DFT results

DD-PBE0 on HSE06 geometries predicts that a pair made of C replacing N and B replacing Si in beta-Si3N4 (P6_3/m, hexagonal) (charge +1, spin 1/2, on the N site with 3 Si at a mean 1.73 Å, about C1 symmetry, nucleus: N with 3 Si at 1.73 to 1.74 Å, 2.77 Å from the atom with the most spin) has an isotropic hyperfine parameter A_iso of ¹⁴N of 9.41 MHz, a ¹⁴N anisotropic hyperfine constant b (A∥ = a + 2b) of 2.34 MHz, a ¹⁴N quadrupole coupling constant e²qQ/h of -2.21 MHz and a net spin within the atom's Voronoi cell of 0.042 electrons.